DFT results

amorphous InGaZnO₄ with a low mass density of 5.24 g cm⁻³, O atom (bonded to 3 Ga; to 3 Ga and 1 Zn without the defect; 1.67 Å from the defect) at interstitial H (charge -1; as a hydroxyl; nearest metals In at 2.6 Å, In at 2.6 Å, Ga at 2.7 Å, Ga at 2.8 Å and In at 2.8 Å) by r2SCAN (remark: such values missed their lab check; a learned potential made the glass; metals trap two of the electrons, and in HSE06 such forms are almost never as stable as charge +1) => quadrupole coupling C_Q of ¹⁷O -3.07 MHz, field-gradient asymmetry η 0.86